Simulation summary

- filled skutterudite Fe₄P₁₂Y: r2SCAN Re ε_r at 633 nm wavelength 23, imaginary dielectric function ε_2(633 nm) 15
- BaMg₂N₂ (I4/mmm): r2SCAN shifted to the HSE06 gap ordinary-ray index of refraction at a wavelength of 589 nm 2.40, refractive index along the c axis at 589 nm 2.54
- K₂O₄RbTc (I-42m): r2SCAN 2p-projected electron count per O site in the occupied bands 4.9, VBM-referenced center of mass of the occupied O 2p partial DOS -4.01 eV
- O₆PdSb₂ (P4₂/mnm): r2SCAN elastic stiffness constant C11 240 GPa, elastic stiffness constant C12 175 GPa, elastic stiffness constant C13 139 GPa, elastic stiffness constant C33 404 GPa, elastic stiffness constant C44 73.1 GPa, elastic stiffness constant C66 184 GPa